Calculated properties

We ran r2SCAN+rVV10 on Ba2GePo2S2 (space group P21/m) and found that its 5p orbital population per Ba atom (occupied states) is 6.0, its centroid of the occupied Ba 5p PDOS (E_VBM = 0) is -13.16 eV, its 4s orbital population per Ge atom (occupied states) is 1.3, its centroid of the occupied Ge 4s PDOS (E_VBM = 0) is -9.59 eV, its 4p orbital population per Ge atom (occupied states) is 2.4 and its 6p orbital population per Po atom (occupied states) is 4.7.

When monoclinic CHN5O3 (space group Cc) is calculated with r2SCAN+rVV10, the 2p orbital population per C atom (occupied states) is 2.1, the centroid of the occupied C 2p PDOS (E_VBM = 0) is -5.16 eV, the 1s orbital population per H atom (occupied states) is 0.4, the centroid of the occupied H 1s PDOS (E_VBM = 0) is -7.69 eV, the 2p orbital population per N atom (occupied states) is 2.8 and the centroid of the occupied N 2p PDOS (E_VBM = 0) is -4.51 eV.

When rhombohedral intermetallic Ca3MnNi8 (space group R3m) is calculated with r2SCAN meta-GGA, the 3d orbital population per Mn atom (occupied states) is 5.5, the barycentre of the filled part of the Mn 3d band referenced to the Fermi energy is -3.35 eV, the 3d orbital population per Ni atom (occupied states) is 9.0 and the barycentre of the filled part of the Ni 3d band referenced to the Fermi energy is -1.81 eV.

We ran r2SCAN+U+rVV10 on orthorhombic VOI (space group Pmmn) and found that its 3d orbital population per V atom (occupied states) is 3.2, its centroid of the occupied V 3d PDOS (E_VBM = 0) is -2.61 eV, its 2p orbital population per O atom (occupied states) is 5.0, its centroid of the occupied O 2p PDOS (E_VBM = 0) is -4.96 eV, its 5p orbital population per I atom (occupied states) is 5.3 and its centroid of the occupied I 5p PDOS (E_VBM = 0) is -2.62 eV.

We ran r2SCAN meta-GGA on orthorhombic gold rhodium tin sulfide (AuRhSnS3) (space group Cmcm) and found that its 5d orbital population per Au atom (occupied states) is 9.6, its barycentre of the filled part of the Au 5d band referenced to the Fermi energy is -4.09 eV, its 4d orbital population per Rh atom (occupied states) is 7.8, its barycentre of the filled part of the Rh 4d band referenced to the Fermi energy is -2.96 eV, its 5s orbital population per Sn atom (occupied states) is 1.5 and its barycentre of the filled part of the Sn 5s band referenced to the Fermi energy is -6.94 eV.

We ran r2SCAN meta-GGA on hexagonal calcium platinum germanide (Ca2PtGe3) (space group P6/mmm) and found that its 5d orbital population per Pt atom (occupied states) is 9.2, its barycentre of the filled part of the Pt 5d band referenced to the Fermi energy is -3.36 eV, its 4s orbital population per Ge atom (occupied states) is 1.5, its barycentre of the filled part of the Ge 4s band referenced to the Fermi energy is -8.92 eV, its 4p orbital population per Ge atom (occupied states) is 3.3 and its barycentre of the filled part of the Ge 4p band referenced to the Fermi energy is -3.07 eV.

We ran r2SCAN meta-GGA on monoclinic silver bismuth fluoride (AgBi2F8) (space group C2/m) and found that its 2p orbital population per F atom (occupied states) is 5.6 and its centroid of the occupied F 2p PDOS (E_VBM = 0) is -2.68 eV.

When tetragonal intermetallic BaScGa (space group P4/nmm) is calculated with r2SCAN meta-GGA, the 4p orbital population per Ga atom (occupied states) is 3.4 and the barycentre of the filled part of the Ga 4p band referenced to the Fermi energy is -0.98 eV.

We ran r2SCAN meta-GGA on full-Heusler Ni2HfSn (space group Fm-3m) and found that its 5p orbital population per Sn atom (occupied states) is 3.1 and its barycentre of the filled part of the Sn 5p band referenced to the Fermi energy is -4.16 eV.

When Ag4ZnGa3 (space group Immm) is calculated with r2SCAN meta-GGA, the 4p orbital population per Ga atom (occupied states) is 2.4 and the barycentre of the filled part of the Ga 4p band referenced to the Fermi energy is -3.93 eV.

When tetragonal Ce2NBr3 (space group I4_1/a) is calculated with r2SCAN+U, the 4p orbital population per Br atom (occupied states) is 5.4 and the centroid of the occupied Br 4p PDOS (E_VBM = 0) is -3.57 eV.

We ran r2SCAN meta-GGA on orthorhombic Y3AsS2 (space group Immm) and found that its 4d orbital population per Y atom (occupied states) is 2.1, its 4s orbital population per As atom (occupied states) is 1.5, its barycentre of the filled part of the As 4s band referenced to the Fermi energy is -11.67 eV, its 4p orbital population per As atom (occupied states) is 3.9, its barycentre of the filled part of the As 4p band referenced to the Fermi energy is -3.49 eV and its 3p orbital population per S atom (occupied states) is 4.7.